crystal, case, functional, remark, result
the reaction Mo((CH3)3CN)2(NH)* → Mo((CH3)3CN)2* + NH* on Mo/N-terminated β-Mo2N(001), -, RPBE//rev-vdW-DF2, this method puts whole depositions too far uphill; the program warned about an electronic state, reaction energy with each species adsorbed separately -0.32 eV
amorphous Al2O3 with 7.2 OH per nm², "reaction MoCl5 → MoCl4* + Cl* at a full inhibitor layer of CF3C2H4SH (bound by CF3C2H4SH + OH* → C3H4SF3* + H2O; 2.7 per nm²), less one molecule per cell,, 1.11 nm² cell", r2SCAN+rVV10, "not checked against measurements; a product has no bond to the surface, and might desorb; one patch of a glass that a learned potential made; other bonds change too; the slab has a lower form", adsorbed-product state energy with respect to the isolated reactants -2.29 eV